First-principles data

## pair of neutral Pt and Hg atoms in vacuum, lowest electronic state found, head-on collision, vs. center-of-mass energy
scalar-relativistic ωB97M-V results
remark: not checked against measurements
classical turning point at 300 eV: 1.042 Å
classical turning point at 1000 eV: 0.792 Å
classical turning point at 3000 eV: 0.596 Å

## the gas-phase ion-pair formation e⁻ + AlH(tBu) → Al(tBu)⁺ + H⁻ + e⁻
PBE0-D3(BJ)//ωB97X-D3(BJ) results
remark: not checked against measurements
Eth (thermochemical, 0 K): 8.28 eV

## GaAs:O (F-43m, N_O = 8.1×10²⁰ cm⁻³, 3.7% of As sites), without spin-orbit coupling, periodic arrangement of neutral dopant atoms, undoped bulk r2SCAN cell dimensions
r²SCAN results
remark: not checked against measurements; its carriers are neither clearly free nor bound
valence-band shift ΔEv relative to the undoped crystal, aligned at the host cores: -0.074 eV
spectral weight retained by the valence band edge: 91 %
proportion of the VBM wavefunction residing on O: 1.0 %

## zinc-blende BP [F-43m], C on P's site, charge -1
r²SCAN results
radial distance R of the 4 nearest B atoms from C: 1.72 Å
force constant k of the C–B stretch (4 nearest B atoms): 5.8 eV/Å²

## short-circuited SrMoO3/KNbO3/SrMoO3 (001) capacitor with a tetragonal P4mm film and SrO-terminated electrodes, 17 cation layers, NbO2-terminated, cubic perovskite SrMoO3 strained to match the film, abrupt interfaces, single domain
RPBE on r2SCAN+rVV10 geometries results
remark: the same calculation in r2SCAN+rVV10 missed its lab check; sensitive to the k-mesh; carriers spilled into the film in r2SCAN+rVV10, so barriers and fields reflect a pinned band edge, not the interface; rough, as the potential in the film isn't linear; includes any change in the interface's bonding
change in electron barrier height on polarisation reversal (pointing away from the electrode minus towards it): 0.01 eV

## gaseous SiH2Br2, 10 Pa in 100 Pa N2
unimolecular rate theory on r2SCAN-D4//PBE0-D3(BJ) results
remark: the same calculation in ωB97M-V missed its lab check on main-group rates
log10 of the total rate of unimolecular breakdown in one step, in s⁻¹, at 100 °C: -24.8
log10 of the total rate of unimolecular breakdown in one step, in s⁻¹, at 200 °C: -16.7
log10 of the total rate of unimolecular breakdown in one step, in s⁻¹, at 300 °C: -11.5
log10 of the total rate of unimolecular breakdown in one step, in s⁻¹, at 400 °C: -7.9
temperature where the summed rate of all one-step unimolecular decomposition channels equals 0.01 s⁻¹: 685 °C

## amorphous TiO2 with 4.1 OH per 100 Å² of surface, reaction O-H* + MoO2(acac)2 → O-MoO2(acac)* + Hacac (MoO2(acac)2 = bis(acetylacetonato)dioxomolybdenum), 1.46 nm² supercell
r2SCAN+rVV10 results
remark: not checked against measurements; one patch of a glass that a learned potential made
energy of the adsorbed products relative to the separated reactants: -1.65 eV
reaction energy between isolated reactants and isolated products: -0.73 eV
reaction energy including product desorption, relative to the separated reactants, with the surface annealed: -1.31 eV
byproduct desorption energy, E_des: 0.91 eV

## aqueous-phase reaction between HF and SiH(SiH3)3 forming SiHF(SiH3)2 and SiH4, 1 M undissociated species in pure water, implicit solvent only
DLPNO-CCSD(T)/CBS//B3LYP-D4 plus ωB97M-V/SMD solvation results
remark: checked against only a few measurements; the continuum hydrates HF too weakly
Gibbs free energy of reaction at 25 °C: -84.6 kJ/mol

## amorphous In-Ga-Zn-O (In:Ga:Zn = 4:1:1), O atom (bonded to 3 In and 1 Zn; 2.93 Å from the defect) at interstitial H (charge -1; as H on metal; nearest metals In at 1.8 Å, In at 1.9 Å, Zn at 3.1 Å, In at 3.3 Å and Ga at 3.3 Å)
LAK on r2SCAN geometries results
remark: such values missed their lab check; a learned potential made the glass; usually not the lowest form at this charge
¹⁷O quadrupolar coupling constant C_Q: 3.05 MHz

## atomic O coadsorbed with acetylacetonate on Rh(111) (acac preadsorbed at 1.3 per nm²), 1.57 nm² cell, acac: acetylacetonate
r2SCAN+rVV10//rev-vdW-DF2 results
remark: the same calculation in rev-vdW-DF2 missed its lab check on clean surfaces; the slab's lower magnetic state isn't used
formation energy w.r.t. H2O(g) + H2(g): 0.18 eV

## amorphous In-Ga-Zn-O (In:Ga:Zn = 3:1:1), O atom (neighbours Zn at 1.95 Å (which has 4 O), Zn at 1.96 Å (4 O), Zn at 2.05 Å (4 O), In at 2.23 Å (6 O); 2.9 Å from the defect) at an O vacancy (charge +2; the missing O was bonded to 2 In and 2 Zn; nearest metals In at 2.0 Å, Zn at 2.3 Å, Zn at 2.3 Å, In at 3.0 Å and Zn at 3.4 Å)
LAK with a full core hole on r2SCAN geometries results
remark: such values missed their lab check; a learned potential made the glass; includes a lasting rearrangement of the glass
O K-edge XAS onset shift vs. the same atom in the defect-free structure: 0.24 eV
change in oxygen K-edge X-ray absorption centroid energy from that of the same atom without the defect: 0.12 eV

## Si(100)-2×1:Cl, with a single Cl on every dimer atom, tricarbonyl(2,3-dimethylbutadiene)ruthenium adsorbed, 1.18 nm² supercell
transition-state theory on HSE06-D3(BJ)//r2SCAN+rVV10 results
remark: not checked against measurements
log10 k_des (k_des in s⁻¹) for desorption of the intact molecule at 150 °C: 12.4